First-principles data

crystal; space group; system; functional; remark; result
tetragonal CaZn; P4/mmm; -; DFT-PBEsol; doubtful; total energy with respect to the Cmcm structure 15.22 meV/atom
MgLa2CoO6; R-3; +0.8% uniaxial strain along [0001]; SOGGA11; -; "DOS within ~0.2 eV of EF 0.595 states/eV per atom; spin polarization ratio near the Fermi energy -99.80 %; highest spin magnetic moment among all atomic sites 0.748 μB; strain energy Es 0.282 meV/atom; stress along the uniaxial loading direction (positive for tension) 1.579 GPa"